Compound & Case & Method & E_HOMO vs. vacuum level on the side with the atom [eV] & E_LUMO vs. vacuum level on the side with the atom [eV] \\
\hline
Y adatom on free-standing 1H-MoSe2 monolayer with a MoSe_3 vacancy cut from the upper face, one Mo removed with three of its Se neighbours & where it lands from above, in a periodic sheet of 77 atoms & HSE06+rVV10 on r2SCAN+rVV10 geometries & -5.54 & -4.74 \\
Cs adatom on free-standing 1H-WSe2 monolayer with a WSe_3 vacancy cut from the upper face, one W removed with three of its Se neighbours & where it lands from above, in a periodic sheet of 77 atoms & HSE06+rVV10 on r2SCAN+rVV10 geometries & -4.39 & -3.62 \\